{"formula": "Sr₂Ag₂In(010) surface", "sg": "No. 15", "case": "9.1-Å-thick slab", "xc": "DFT-LDA", "density of states within about 0.2 eV of the Fermi energy [states/eV per atom]": 0.588}